{"compound": "RbPbVO₄", "space_group": "P2₁/m, #11", "method": "r²SCAN shifted to the HSE06 gap", "refractive index n (λ → ∞)": 1.90, "optical permittivity ε_opt": 3.60, "index of refraction at 589 nm": 1.95, "Δn (long-wavelength limit)": 0.078, "birefringence at a wavelength of 589 nm": 0.091, "Abbe no.": 25}
{"compound": "K₃NdTb₂Te₆", "space_group": "C2/m, #12", "method": "r²SCAN+rVV10 shifted to the HSE06 gap", "refractive index n (λ → ∞)": 2.50, "optical permittivity ε_opt": 6.27, "index of refraction at 589 nm": 2.82, "Δn (long-wavelength limit)": 0.181, "birefringence at a wavelength of 589 nm": 0.333, "E_onset (direct absorption, α = 1/μm) [eV]": 2.76}
{"compound": "CsCeMnSe3", "space_group": "Cmcm", "method": "r²SCAN+rVV10 shifted to the HSE06 gap", "refractive index n (λ → ∞)": 2.09, "optical permittivity ε_opt": 4.37, "index of refraction at 589 nm": 2.16, "Δn (long-wavelength limit)": 0.133, "birefringence at a wavelength of 589 nm": 0.160, "Abbe no.": 20}
{"compound": "Ba₂PoO₄", "space_group": "I4/mmm, #139", "method": "r²SCAN shifted to the HSE06 gap", "refractive index n (λ → ∞)": 2.55, "optical permittivity ε_opt": 6.49, "index of refraction at 589 nm": 2.29, "Δn (long-wavelength limit)": 0.426, "birefringence at a wavelength of 589 nm": 0.075, "E_onset (direct absorption, α = 1/μm) [eV]": 0.93}
{"compound": "CeAc₂UO₈", "space_group": "P2/m, #10", "method": "r²SCAN shifted to the HSE06 gap", "refractive index n (λ → ∞)": 2.24, "optical permittivity ε_opt": 5.00, "index of refraction at 589 nm": 2.33, "Δn (long-wavelength limit)": 0.212, "birefringence at a wavelength of 589 nm": 0.226, "Abbe no.": 15}
{"compound": "LiAc₄PtO₈", "space_group": "Cmmm, #65", "method": "r²SCAN shifted to the HSE06 gap", "refractive index n (λ → ∞)": 2.21, "optical permittivity ε_opt": 4.90, "index of refraction at 589 nm": 1.87, "Δn (long-wavelength limit)": 0.243, "birefringence at a wavelength of 589 nm": 0.516, "E_onset (direct absorption, α = 1/μm) [eV]": 1.69}
{"compound": "MgCdSnF₆", "space_group": "P312, #149", "method": "r²SCAN shifted to the HSE06 gap", "refractive index n (λ → ∞)": 1.64, "optical permittivity ε_opt": 2.69, "index of refraction at 589 nm": 1.67, "Δn (long-wavelength limit)": 0.010, "birefringence at a wavelength of 589 nm": 0.009, "Abbe no.": 27}
{"compound": "Rb₂VTe₃", "space_group": "P-1, #2", "method": "r²SCAN+rVV10 shifted to the HSE06 gap", "refractive index n (λ → ∞)": 2.42, "optical permittivity ε_opt": 5.87, "index of refraction at 589 nm": 2.63, "Δn (long-wavelength limit)": 0.403, "birefringence at a wavelength of 589 nm": 0.778, "E_onset (direct absorption, α = 1/μm) [eV]": 1.57}